Simulation summary

Calculations on tetragonal PPt5Zn (111) in P4/mmm with r2SCAN yield a γ_surf of 1.67 J/m^2.

Calculations on orthorhombic FeGaMgO4 (001) in Imma with r2SCAN yield a γ_surf of 1.18 J/m^2.

Calculations on tetragonal ordered BeSn0.5Si0.5As2 (123) in I-4 with r2SCAN (remark: may be polar) yield a γ_surf of 0.98 J/m^2.

Calculations on rhombohedral MnNa2O6Te (0001) in R3 with r2SCAN+U yield a γ_surf of 0.39 J/m^2.

With r2SCAN, we obtain for the (10-1) surface of Ni3RuSi4 in Pm (no spin) a γ_surf of 1.88 J/m^2.

With r2SCAN, we obtain for triclinic Na2O7Se2 (101) in P-1 a γ_surf of 0.23 J/m^2.

Calculations on rhombohedral ordered Mg0.5Hg0.5Te (01-15) in R3m with r2SCAN+rVV10 (remark: may be polar) yield a γ_surf of 0.44 J/m^2.

With r2SCAN, we obtain for tetragonal Cl2Cu3O4Sr2 (103) in I4/mmm a γ_surf of 0.68 J/m^2.

With r2SCAN, we obtain for orthorhombic Ga2Sm3Sn3 (010) in Cmcm a γ_surf of 0.92 J/m^2.

With r2SCAN+rVV10, we obtain for triclinic Bi4Hg3Sb2 (001) in P-1 a γ_surf of 0.42 J/m^2.

With r2SCAN, we obtain for monoclinic Mg3N4SnSr (10-1) in Cm a γ_surf of 1.24 J/m^2.

With r2SCAN+rVV10, we obtain for tetragonal BeCu2SiTe4 (103) in I-42m a γ_surf of 0.61 J/m^2.